Crystal; Symmetry; System; Functional; Remark; Result
monoclinic ordered Sn0.8Ge0.2S0.8Se1.2; #8; two-dimensional crystal, 2 layers; r²SCAN+D3(BJ)-ATM; -; effective mass of electrons 0.37 m₀
(100)-oriented monoclinic CuLi5O4 surface; #12; 8.9 Å film; DFT-r2SCAN; -; ionization potential (IP) 5.7 eV
rhombohedral In3RhCa2; #166; -; DFT-r2SCAN; -; "cell parameter a 5.913 Å; c 13.83 Å"
rhombohedral PtK4P2; #166; Ba(K) center (6-fold site), 1 in 16; AM05; doubtful: it includes the strain energy of another functional's geometry; substitutional energy -1.3 eV